DFT results

ZnInGaO₄ (R3m, No. 160), chromium atom occupying a zinc lattice site
functional: r2SCAN
QTAIM charge of the Cr atom with the defect in the +4 charge state: 2.23 e
QTAIM charge of the Cr atom with the defect in the +3 charge state: 2.14 e
QTAIM charge of the Cr atom with the defect in the +2 charge state: 2.02 e
QTAIM charge of the Cr atom with the defect in the +1 charge state: 1.83 e